At the r²SCAN level, La4Ni3Rh (Pmm2, No. 25) shows a volume of 23 Å³ per atom.
According to r²SCAN, BaLa2Ta2N6 (I4/mmm, No. 139) has a volume of 16 Å³ per atom.
According to r²SCAN, MgCdZn2S4 (I-42m, No. 121) has a volume of 22 Å³ per atom.
At the r2SCAN+rVV10 level, YBr2Cl (C2/m, No. 12) shows a volume of 33 Å³ per atom.